Simulation summary

Crystal, Symmetry, Method, Result, lab value
Cd2Cu, "P4/mmm, No. 123", r²SCAN, density ρ 9.132 g/cc; mean distance to the closest neighbouring atom 2.789 Å; unit cell dimension a 3.128 Å; unit-cell parameter c 10.72 Å; average distance from the Cd site to its 12 nearest neighbors 2.981 Å, -
ordered Mg0.5Zn0.5TlF3, "Fm-3m, No. 225", r²SCAN, density ρ 7.379 g/cc; mean distance to the closest neighbouring atom 2.208 Å; unit cell dimension a 8.200 Å; mean nearest-neighbour (NN) distance of magnesium for a coordination number of 6 2.030 Å; mean nearest-neighbour (NN) distance of zinc for a coordination number of 6 2.069 Å, -
Cu2IrHg, "P4/mmm, No. 123", r²SCAN, density ρ 15.14 g/cc; mean distance to the closest neighbouring atom 2.691 Å; unit cell dimension a 3.948 Å; unit-cell parameter c 3.659 Å; average distance from the Hg site to its 12 nearest neighbors 2.725 Å, -
NbPt3S8, "P-3m1, No. 164", r2SCAN+rVV10, density ρ 6.592 g/cc; mean distance to the closest neighbouring atom 2.404 Å; unit cell dimension a 7.052 Å; unit-cell parameter c 5.467 Å; average distance from the Pt site to its 6 nearest neighbors 2.400 Å, -
YTi3, "P6_3/mmc, No. 194", r²SCAN, density ρ 4.651 g/cc; mean distance to the closest neighbouring atom 2.940 Å; unit cell dimension a 6.323 Å; unit-cell parameter c 4.795 Å; average distance from the Ti site to its 12 nearest neighbors 3.073 Å, -
Pt2RhAl, P4/mmm, r²SCAN, density ρ 15.05 g/cc; mean distance to the closest neighbouring atom 2.710 Å; unit cell dimension a 3.832 Å; unit-cell parameter c 3.909 Å; average distance from the Rh site to its 12 nearest neighbors 2.728 Å, -
ordered Sn0.75Ge0.25O, "Pm, No. 6", r2SCAN+rVV10, density ρ 5.464 g/cc; mean distance to the closest neighbouring atom 2.043 Å; unit cell dimension a 4.096 Å; b 3.225 Å; unit-cell parameter c 11.34 Å; β (conventional cell) 90.58 deg, -
Au9CdIn2, "P-3m1, No. 164", r²SCAN, density ρ 16.02 g/cc; mean distance to the closest neighbouring atom 2.940 Å; unit cell dimension a 5.934 Å; unit-cell parameter c 7.190 Å; average distance from the Au site to its 12 nearest neighbors 2.956 Å, -
Sc5Te, P4/mmm, r²SCAN, density ρ 4.066 g/cc; mean distance to the closest neighbouring atom 3.136 Å; unit cell dimension a 3.788 Å; unit-cell parameter c 10.03 Å; mean first-shell distance ⟨R⟩ for the Sc site 3.332 Å, -
CdSnGe2O6, R3, r2SCAN+rVV10, density ρ 5.951 g/cc; mean distance to the closest neighbouring atom 1.933 Å; unit cell dimension a 5.013 Å, -
Ag3Al, "Cmmm, No. 65", r²SCAN, density ρ 8.701 g/cc; mean distance to the closest neighbouring atom 2.856 Å; unit cell dimension a 5.746 Å; b 7.949 Å; unit-cell parameter c 2.930 Å; average distance from the Ag site to its 12 nearest neighbors 2.871 Å, "Ag3Al (Mn type (cP20), P4332): density = 8.7 g/cm³"
VZr2, P6/mmm, r²SCAN, density ρ 6.523 g/cc; mean distance to the closest neighbouring atom 2.839 Å; unit cell dimension a 4.836 Å; unit-cell parameter c 2.933 Å; average distance from the V site to its 14 nearest neighbors 3.122 Å, -
Mg3Cu3In, R-3m, r²SCAN, density ρ 5.139 g/cc; mean distance to the closest neighbouring atom 2.702 Å; unit cell dimension a 8.816 Å; unit-cell parameter c 5.450 Å; average distance from the Cu site to its 8 nearest neighbors 2.708 Å, -
Sm6Zn2CuAl3, Cmmm, PBEsol, density ρ 6.828 g/cc; mean distance to the closest neighbouring atom 3.104 Å; unit cell dimension a 5.067 Å; b 15.21 Å; unit-cell parameter c 7.432 Å; mean nearest-neighbour (NN) distance of zinc for a coordination number of 8 3.114 Å, -
MgHgO2, Pmmn, r²SCAN, density ρ 8.608 g/cc; unit cell dimension a 3.206 Å, -
Mg2BeTe3, "Cc, No. 9", HSE06, density ρ 4.135 g/cc; mean distance to the closest neighbouring atom 2.567 Å; unit cell dimension a 7.547 Å; b 13.22 Å; unit-cell parameter c 7.468 Å; β (conventional cell) 108.4 deg, -